First-principles data

Q: What does HSE06 give for CaO4SrTi (Pbcm, #57)?
A: The computed smallest direct band-gap energy Eg,dir is 3.65 eV, the computed Eg (with SOC) is 3.65 eV, the mass per unit volume is 4.39 g cm⁻³ and the decomposition energy (negative if stable) is 34 meV per atom.